| Crystal | Symmetry | Case | Theory | Remark | SF, summed over both spins [Å⁻²] | Average carrier speed at the Fermi level [×10⁵ m/s] | Electronic density of states at the Fermi energy, N(EF) [states/(eV atom)] |
|---|---|---|---|---|---|---|---|
| CaAg | Cmcm | - | TASK | not checked against measurements | 22.3 | 7.56 | 0.608 |
| Ni3Sb | Pmmn | with the a axis shorter than b | LAK | not checked against measurements | 35.7 | 4.57 | 0.700 |
| Mg | Im-3m | - | r2SCAN+SOC | not checked against measurements; the lattice has imaginary phonons at 295 K in one or more functionals | 33.5 | 12.7 | 0.386 |
| SrCu2Si2 | I4/mmm | - | r2SCAN+SOC | not checked against measurements | 24.4 | 8.64 | 0.308 |
| B2 ScAg | - | - | HSE06 | not checked against measurements | 32.5 | 7.43 | 0.560 |
| Li5Ni3N3 | P-62m, no. 189 | - | r2SCAN+SOC | not checked against measurements | 26.6 | 6.10 | 0.304 |
| Ti2AlN MAX phase | - | - | HSE06 | not checked against measurements | 21.6 | 5.34 | 0.362 |
| CuS2 | Pnnm | - | LAK | not checked against measurements | 24.9 | 5.99 | 0.434 |
| TiB | Pnma | - | TASK | not checked against measurements | 29.0 | 4.57 | 0.427 |
| Al3Ni | Pnma, no. 62 | - | LAK | not checked against measurements | 19.8 | 7.55 | 0.269 |
| ScRu3C | Pm-3m | - | HSE06 | not checked against measurements | 20.0 | 6.59 | 0.266 |
| Ir | - | - | HSE06 | not checked against measurements | 78.2 | 10.3 | 0.705 |